Computed values

Within DFT (LDA), the PdAuSn2(11-20) surface (P-3m1, No. 164) (4.2 Å film) (remark: doubtful) is found to have an electronic density of states near the Fermi level (within about 0.2 eV) of 0.352 states/eV per atom.

Within DFT (PBEsol), a (010)-oriented film of MgAl5 (about 7 Å thick ({110} on the underlying cubic axes), with Zn for the outermost Al) (remark: doubtful) is found to have an electronic density of states near the Fermi level (within about 0.2 eV) of 0.282 states/eV per atom.

ThGeTe (I4/mmm) was studied in r2SCAN+SOC (remark: doubtful), where its electronic density of states near the Fermi level (within about 0.2 eV) equals 0.143 states/eV per atom.

Within DFT (PBE), the NbMoAs2(010) surface (P2_1/m, No. 11) (6.9 Å film) is found to have an electronic density of states near the Fermi level (within about 0.2 eV) of 0.660 states/eV per atom.

the Zr3N2(0001) surface (R-3c, No. 167) (5.2 Å film) was studied in DFT (PBEsol), where its electronic density of states near the Fermi level (within about 0.2 eV) equals 1.057 states/eV per atom.

Within optB88-vdW, the (0001) surface of LiAg2 (P-3m1) (13.7 Å film) is found to have an electronic density of states near the Fermi level (within about 0.2 eV) of 0.295 states/eV per atom.

Within DFT (r2SCAN), the delafossite PdCoO2(10-10) surface (R-3m, No. 166) (6.6 Å film) is found to have an electronic density of states near the Fermi level (within about 0.2 eV) of 0.396 states/eV per atom.

Within rev-vdW-DF2, ZrMoSe2Te2 (Cm, No. 8) is found to have an electronic density of states near the Fermi level (within about 0.2 eV) of 0.540 states/eV per atom.

The (001) surface of Ti2Pd3 (Cmcm) (6.8 Å film) was studied in DFT (PBE), where its electronic density of states near the Fermi level (within about 0.2 eV) equals 0.980 states/eV per atom.

The (11-20) surface of Nb2BP (P63/mmc) (5.0 Å film) was studied in DFT (PBE), where its electronic density of states near the Fermi level (within about 0.2 eV) equals 0.502 states/eV per atom.

Within DFT (r2SCAN), Ni3Al2Sb2 (Cm, No. 8) is found to have an electronic density of states near the Fermi level (within about 0.2 eV) of 0.401 states/eV per atom.

Within PW91, the C49 TiSi2(001) surface (Cmcm, No. 63) (5.3 Å film) is found to have an electronic density of states near the Fermi level (within about 0.2 eV) of 0.501 states/eV per atom.

Within DFT (r2SCAN), the ordered Ta0.5Nb0.5C(110) surface (P4/mmm, No. 123) (4.4 Å film) (remark: doubtful) is found to have an electronic density of states near the Fermi level (within about 0.2 eV) of 0.370 states/eV per atom.

Within DFT (PBE), a free-standing 2D crystal of CrNbS4 (Cm, No. 8) (2 layers) is found to have an electronic density of states near the Fermi level (within about 0.2 eV) of 0.375 states/eV per atom, a spin polarisation in the vicinity of the Fermi level of -67.74 % and a max. atomic spin moment ms of 0.914 μB.

Within DFT (PBEsol), MnP-type ZrTe is found to have an electronic density of states near the Fermi level (within about 0.2 eV) of 0.431 states/eV per atom.

the L12 Fe3Pt(111) surface (Pm-3m, No. 221) (4.3 Å film) was studied in DFT (PBE), where its electronic density of states near the Fermi level (within about 0.2 eV) equals 1.268 states/eV per atom, its spin polarisation in the vicinity of the Fermi level equals -62.74 % and its max. atomic spin moment ms equals 2.899 μB.

Within DFT (LDA), the B33 ZrNi(010) surface (Cmcm, No. 63) (4.9 Å film) is found to have an electronic density of states near the Fermi level (within about 0.2 eV) of 1.066 states/eV per atom.

Within DFT (LDA), C11b Cr2Al (I4/mmm, No. 139) is found to have an electronic density of states near the Fermi level (within about 0.2 eV) of 0.851 states/eV per atom and a Fermi velocity averaged over the Fermi surface of 2.766 10⁵ m/s.

The (010) surface of Co2Ag2Al3 (Cm) (7.1 Å film) was studied in PW91, where its electronic density of states near the Fermi level (within about 0.2 eV) equals 1.052 states/eV per atom.

Within optB88-vdW, NbSiC2 (P3m1, No. 156) is found to have an electronic density of states near the Fermi level (within about 0.2 eV) of 0.253 states/eV per atom.

A free-standing 2D crystal of orthorhombic CuTe (4 layers) was studied in DFT (LDA), where its electronic density of states near the Fermi level (within about 0.2 eV) equals 0.385 states/eV per atom.

RuCoSi2 (P2_1, No. 4) was studied in DFT (PBEsol), where its electronic density of states near the Fermi level (within about 0.2 eV) equals 0.562 states/eV per atom, its spin polarisation in the vicinity of the Fermi level equals -13.85 % and its max. atomic spin moment ms equals 0.603 μB.

Within DFT (PBE), AgAl (P-6m2, No. 187) is found to have an electronic density of states near the Fermi level (within about 0.2 eV) of 0.241 states/eV per atom and a Fermi velocity averaged over the Fermi surface of 9.911 10⁵ m/s.

TiSnSSe3 (Pm, No. 6) was studied in r2SCAN+SOC, where its electronic density of states near the Fermi level (within about 0.2 eV) equals 0.218 states/eV per atom.

Within DFT (PBE), the AgCuAl2(100) surface (Imm2, No. 44) (8.7 Å film) is found to have an electronic density of states near the Fermi level (within about 0.2 eV) of 0.403 states/eV per atom.

The (100) surface of Co2ZrSi2 (I4/mmm) (5.6 Å film) was studied in optB86b-vdW, where its electronic density of states near the Fermi level (within about 0.2 eV) equals 1.058 states/eV per atom.

the Ti(11-20) surface (P6/mmm, No. 191) (11.3 Å film) was studied in DFT (PBEsol), where its electronic density of states near the Fermi level (within about 0.2 eV) equals 1.424 states/eV per atom.

The (110) surface of TaNiSi (F-43m) (4.0 Å film) was studied in WC, where its electronic density of states near the Fermi level (within about 0.2 eV) equals 1.379 states/eV per atom.

Within PBE+rVV10L, Heusler Ni2MgSn is found to have an electronic density of states near the Fermi level (within about 0.2 eV) of 0.489 states/eV per atom and a Fermi velocity averaged over the Fermi surface of 6.597 10⁵ m/s.

the CoNiSi2(100) surface (P2_1, No. 4) (13.2 Å film) was studied in AM05, where its electronic density of states near the Fermi level (within about 0.2 eV) equals 0.335 states/eV per atom.

Within DFT (PBE), the NiB(001) surface (Cmcm, No. 63) (4.5 Å film) is found to have an electronic density of states near the Fermi level (within about 0.2 eV) of 0.297 states/eV per atom.

The (001) surface of tetragonal WSi2 (I4/mmm) (11.8 Å film) was studied in DFT (PBE), where its electronic density of states near the Fermi level (within about 0.2 eV) equals 0.534 states/eV per atom.